Calculated properties

Within TM, the Y2Rh2Au (100) surface in P4/mbm, #127 (7.1 Å film) is found to have a mean density of states in a window of roughly ±0.2 eV centred on EF of 0.630 states/eV per atom. Within r2SCAN+D3(BJ), gallium-site germanium (site 4 of 6) in Ga3P2As in P3m1, #156 (1 in 18) (remark: doubtful) is found to have a net magnetic moment of the simulation cell (spin only) of 0.250 Bohr magnetons and a largest single-site spin moment (m_max) of 0.038 Bohr magnetons. Within HSE03, Co4Si5 in P21/m is found to have a mean density of states in a window of roughly ±0.4 eV centred on EF of 0.173 states/eV per atom. A neutral scandium self-interstitial in Sc3O in P6_3/mcm, #193 (24-atom cell, O-rich) was studied in HSE (remark: doubtful: it includes the strain energy of another functional's geometry), where its energy of formation equals 5.22 eV. Within GGA-PBEsol, the Sr4SnP (101) surface in P4/mmm, #123 (13.1 Å film) is found to have a surface energy σ of 0.45 J/m^2. the Ag7Zn2Ga2 (010) surface in Imm2, #44 (5.9 Å film) was studied in vdW-DF2 (remark: doubtful), where its mean density of states in a window of roughly ±0.2 eV centred on EF equals 0.277 states/eV per atom. V2MoAl in P42/mmc was studied in GGA-PBEsol, where its C33 equals 289.4 GPa, its C44 equals 46.20 GPa and its Voigt-Reuss-Hill Poisson ratio ν_VRH equals 0.360. Co3NiP4 in Pm, #6 was studied in r2SCAN+rVV10, where its mean density of states in a window of roughly ±0.4 eV centred on EF equals 0.506 states/eV per atom.